Calculated properties

* LiZnSn [F-43m]: HSE06 compression modulus 39 GPa
* Eu4Sb2O [I4/mmm]: MACE-MPA-0 (machine-learned potential) mean atomic volume 29.0 Å³/atom
* Cr3Si-type V3Pt, under uniaxial strain of -1.5% in the [110] direction: PBEsol near-Fermi-level density of states (DOS, window half-width ≈ 0.2 eV) 1.401 states/eV per atom, E_strained − E_unstrained 2.408 meV atom⁻¹, stress along the uniaxial loading direction (positive for tension) -3.958 GPa
* Nb-V-Rh compound Nb2VRh [P4/mmm], +3% equibiaxial strain in (001): PET-OMAD-S (machine-learned potential) E_strained − E_unstrained 25.14 meV atom⁻¹, mean in-plane normal stress in the tension-positive convention 8.367 GPa